First-principles data

A surface Cu atom (bonded to H and 9 Cu, and to Si of the adsorbate; 0.1 Å above the adsorbate-free surface's top heavy atom) beside reacted SiH3(OH) (split into H3OSi (on Cu) and H (on Cu)) on bare Cu(111) (coverage 1.14 per nm²) was studied in RPBE ΔSCF on r2SCAN+rVV10 geometries (remark: its lab check passed, but had no case like this; other products may be lower), where its Cu 2p3/2 BE (vs. E_F, one-point calibration to experiment) equals 933.00 eV and its XPS chemical shift of Cu 2p3/2 from the substrate component equals 0.19 eV.
A surface Cu atom (bonded to 2 O, and to Cl of the adsorbate; 0.5 Å below the adsorbate-free surface's top heavy atom) beside reacted Si2Cl6 (split into Cl4Si2 (on Cu and O) and 2 × Cl (on Cu)) on bare Cu₂O(111) surface (surface concentration Γ = 0.81 nm⁻²) was studied in r2SCAN ΔSCF on r2SCAN+rVV10 geometries (remark: its lab check passed, but had no case like this; another termination may be more stable; the surface is metastable, as it has a lower form; its calibration, in a metal, may not carry over; other products may be lower; less sure, as electrons probably drifted into a level that the hole pulls down; less sure for a transition metal in a compound), where its E_B(Cu 2p3/2) (adsorbate-free surface E_vac = 0, calibrated to one experimental line) equals 936.91 eV.